Simulation summary

When the Ti-decorated Σ9 [1-10] (221) symmetrical tilt GB in CsCl-type RuAl (Ti on Ru sites) (GB solute coverage = 1.25 atoms nm⁻²) is calculated with r2SCAN meta-GGA, the d_min(Ti-Ru) is 2.49 angstrom, the d_min(Ti-Al) is 2.63 angstrom, the Bader charge q_B of the Ti impurity is 1.27 e and the additional expansion perpendicular to the boundary plane vs. the clean boundary is 0.03 angstrom.